Calculated properties

Compound, Symmetry, Theory, Calculated band gap E_g [eV], experiment
gamma-TeO2, P212121, HSE06@PBE, 4.06, TeO2 (amorphous): optical gap = 3.79 eV (bulk glass)